1. HfB2 (hafnium boride), (11-20)-oriented film, ~8 Å thick, outermost Hf replaced by Mg: rev-vdW-DF2 E_vac − EF 4.68 eV
2. TaWN2 in Pmc21, (010) surface, 5.8 Å film: DFT-PBE E_vac − EF 4.39 eV
3. SnGeSb4Se8, sheet: DFT-PBE (remark: doubtful) E_vac − EF 4.91 eV
4. ScTeI, Sb incorporated on the Te sublattice in a sheet, dopant: Sb, 25%: TPSS (remark: doubtful) E_vac − EF 5.50 eV
5. WMoTe4 (tungsten molybdenum telluride) in No. 6, 2D sheet, 2 layers thick: DFT (LDA) (remark: doubtful) E_vac − EF 4.58 eV
6. Ag (110) in No. 225, 10.0 Å thick layer: DFT-PBEsol E_vac − EF 4.31 eV [experiment: work function 4.52 eV (single crystal, (110) face, photoelectric)]
7. TiSi (titanium silicide) in No. 65, (010) surface plane, 4.1 Å thick layer: DFT-PBEsol E_vac − EF 3.71 eV
8. Au3In in Pmmn, (100) surface, 9.4 Å film: DFT-PBE E_vac − EF 4.70 eV
9. MgCdZn2O4 (magnesium cadmium zinc oxide) in No. 38, (010) surface plane, 8.0 Å thick layer: DFT (LDA) E_vac − EF 5.35 eV
10. RhNiAl2 intermetallic in No. 123, (110) surface plane, 4.1 Å thick layer: DFT-r2SCAN E_vac − EF 4.86 eV
11. Ta3VSe8 in C2/m, sheet, 2 layers: DFT-HSE06 (remark: doubtful: this k-mesh is coarse for a metal) E_vac − EF 5.03 eV
12. AlSb in F-43m, (110) surface, 6.5 Å film: DFT-PBE E_vac − EF 4.94 eV [experiment: work function 4.86 eV (single crystal, (110) face, p-type, cleaved facet)]
13. Sn2Se3S, Ga substituting for Sn (next to 6 Se) in a sheet, 1 in 12: DFT-r2SCAN E_vac − EF 6.40 eV
14. BiSbSe2Te, I incorporated on the Te sublattice in a sheet, substitution level 1/7: DFT-PBEsol (remark: doubtful) E_vac − EF 4.51 eV
15. Ru2Al3 in I4/mmm, (001) surface, 21.4 Å film: DFT-PBEsol E_vac − EF 3.31 eV
16. NbSSe in No. 160, 2D sheet, 2 layers thick: PBE+D3(BJ) (remark: doubtful) E_vac − EF 5.85 eV
17. TaMoSe3S, 2D sheet: DFT-r2SCAN (remark: doubtful) E_vac − EF 5.70 eV
18. Th2S3-type Ti2O3 (100) in No. 62, 11.7 Å thick layer: DFT-PBEsol E_vac − EF 4.59 eV [experiment: Ti2O3 (R-3c): work function 3.9 eV (single crystal, (10-12) face, UHV cleaved)]
19. AgAl intermetallic in No. 166, (11-20) surface plane, 7.3 Å thick layer: DFT-PBEsol E_vac − EF 4.42 eV
20. CrB-type NbB (001), 7.9 Å thick layer: vdW-DF-C09 E_vac − EF 3.40 eV [experiment: NbB (Cmcm): work function 3.61 eV (298 K)]
21. Ni3Fe intermetallic in No. 139, (100) surface plane, 3.5 Å thick layer: DFT (LDA) E_vac − EF 4.72 eV
22. PtPdCu2 intermetallic in No. 12, (010) surface plane, 6.8 Å thick layer: DFT-PBE E_vac − EF 4.57 eV
23. Cu3Au-type NaPb3 (111), 8.4 Å thick layer: DFT-r2SCAN E_vac − EF 3.73 eV
24. BiSbS3, Si incorporated on the Bi sublattice in a sheet, substitution level 1/4: DFT-PBE (remark: doubtful) E_vac − EF 4.76 eV